PBEsol run on T1-phase NaNbO3 (Cmcm) finished: lowest optical phonon at the zone centre (negative if imaginary) = -155.2 cm⁻¹, mean electronic relative permittivity = 6.285, long-wavelength refractive index (mean over directions) = 2.507
r2SCAN+D3(BJ) run on Cu2SO4 (P2/c) finished: mean electron effective mass = 0.69 m_e
LDA run on Co3Ge (Pm-3m, #221) finished: density of states within about 0.2 eV of the Fermi level = 1.561 states/eV per atom, mean Fermi velocity = 1.755 10⁵ m/s, spin polarisation near the Fermi level = -33.83 %, largest spin moment on one atom = 0.355 μB
LDA run on Tl2MnSiSe4 (I-42m) finished: net magnetic moment = 0.00 μB/atom